Simulation summary

* wurtzite BP in P63mc, neutral P interstitial, 36-atom cell: DFT-PBEsol theoretical ε(lowest unoccupied) − ε(highest occupied) 0.000 eV